Calculated properties

Compound; Space group; Theory; Result
ordered Cs1.5K0.5MnBr4; P-3m1; r²SCAN+U+rVV10; "energy above hull 69 meV/atom; density 3.61 g/cm³"
Hg2SiF8; C2/m; r2SCAN meta-GGA; distance to the next valence band 0.18 eV
Sn6As2Te3Se; C2/m; HSE06 hybrid DFT; calculated band gap with spin-orbit coupling 0.00 eV
CsNpSbO6; Imma; r²SCAN+U; "quadrupole coupling size (Sb) 75.2 MHz; highest NQR line (Sb) 22.5 MHz"
calcium aluminum silicide (CaAlSi2); P-3m1; r2SCAN meta-GGA; states at the Fermi level 0.16 per eV per atom
Mg3AgZn2; P4/mmm; r2SCAN meta-GGA; "mean Bader basin volume (Mg) 6.4 Å³; mean Bader basin volume (Ag) 30.0 Å³; mean Bader basin volume (Zn) 28.2 Å³"
ScHf3Zr3N8; R-3m; r2SCAN meta-GGA; "permittivity at 633 nm (ε1) 0.58; permittivity at 633 nm (ε2) 3.1"
Ca2Pt4GaSn3; P-4m2; r2SCAN meta-GGA; "colour CIELAB (L*) 83; colour CIELAB (a*) -3; colour CIELAB (b*) 15; colour CIELAB (C*) 15"